When interstitial F in stibnite Sb2S3 in Pnma is calculated with DD-RSH-CAM, the nearest-neighbour distance dNN of F (neighbour: Sb), charge +1 is 1.94 Å and the nearest-neighbour distance dNN of F (neighbour: Sb), charge -1 is 2.42 Å.
We ran DFT-HSE06 on interstitial F in BiSbTe3 in P2/m (an ordered alloy) and found that its nearest-neighbour distance dNN of F (neighbour: Sb), charge +1 is 2.09 Å and its nearest-neighbour distance dNN of F (neighbour: Bi), charge -1 is 2.47 Å.